First-principles data

At the r2SCAN meta-GGA level, a rhombohedral MgAg3In3(10-11) slab (R-3) (slab thickness = 12.7 Å) shows an electronic density of states near the Fermi level (within about 0.2 eV) of 0.349 states/eV per atom. According to HSE12s+SOC, a Heusler HfNi2Al(110) slab (slab thickness = 8.5 Å) has a vacuum work function of 4.00 eV. According to DFT-LDA, the point defect P_Se (site 4 of 4) in monoclinic Pb5Sn2Se7 (C2/m) (substitution level 1/14) has a substitutional energy of 1.39 eV. According to r2SCAN meta-GGA, triclinic Al3Ga3N5P (P1) has a mean atomic volume of 12.2 Å3/atom. At the r2SCAN meta-GGA level, an orthorhombic Cu3BiSe4(110) slab (Pmn21) (slab thickness = 10.4 Å) shows an electronic density of states near the Fermi level (within about 0.2 eV) of 0.687 states/eV per atom. At the r2SCAN meta-GGA level, the point defect Zn_Al in tetragonal TaW6Al (P4/mmm) (substitution level 1/4) shows an electronic density of states near the Fermi level (within about 0.4 eV) of 0.651 states/eV per atom. At the DFT-LDA level, the (110) surface of ScPt2In (P4/mmm) (7.3 Å film) shows a calculated energy band gap of 0.00 eV. At the HSE06 hybrid DFT level, monoclinic InAl2GaAs2Sb2 (Cm) shows a direction-averaged hole mass mh (harmonic mean) of 0.207 m₀ and a mixing enthalpy with respect to Cm InAl3As2Sb2 and Cm InGa3As2Sb2 of -7.424 meV atom⁻¹. According to r²SCAN+rVV10, namansilite (NaMnSi2O6) has a highest spin moment of any atom of 3.441 Bohr magnetons. At the HSE06 hybrid DFT level, K2MnH6 (Fm-3m) shows a calculated max. energy gap near EF of 4.287 eV, a calculated occupied-unoccupied gap of 4.287 eV and a highest spin moment of any atom of 2.671 Bohr magnetons. At the DFT-LDA level, an orthorhombic CaNiSi2(001) slab (Cmcm) (slab thickness = 5.8 Å) shows a vacuum work function of 3.87 eV. According to HSE06 hybrid DFT, a rhombohedral BaPdGe2(11-20) slab (R-3m) (slab thickness = 6.4 Å) (remark: doubtful: it includes the strain energy of another functional's geometry) has a specific surface energy of 0.68 J m-2.